First-principles data

the reaction AlI3* → AlI2* + I* on Al/Sc-terminated Al3Sc(111) precovered with 16.4 Al per nm², 1.16 nm² cell by rev-vdW-DF2 (remark: the surface itself rearranges; counts from the reactant's rearranged layer) -> Al-I distance in the transition state (breaking bond) 3.16 Å, magnitude of the transition state's imaginary frequency (rigid slab) 15 cm-1, net Bader charge on the adsorbate in the transition state -1.33 e, zero-point correction to the forward barrier -0.01 eV
the reaction AlI3* → AlI2* + I* on Al/Ir-terminated IrAl(110) precovered with 3.9 Al per nm², 1.02 nm² cell by rev-vdW-DF2 -> Al-I distance in the transition state (breaking bond) 3.55 Å, magnitude of the transition state's imaginary frequency (rigid slab) 41 cm-1, net Bader charge on the adsorbate in the transition state -1.27 e, zero-point correction to the forward barrier -0.01 eV